Calculated properties

1. O2 adsorbed on Ir(111) precovered with 1.9 acac per nm², 1.61 nm² cell, acac: acetylacetonate: rev-vdW-DF2 (remark: an adsorbed state may be short-lived) d_min(O–Ir), adsorbate O to surface Ir 1.98 Å, length of the O–O bond in the adsorbed state 1.45 Å